Computed values

crystal  space group  functional  mean atomic volume [Å³/atom]
PtTiSr₂O₆  No. 225  DFT-PBEsol  12.0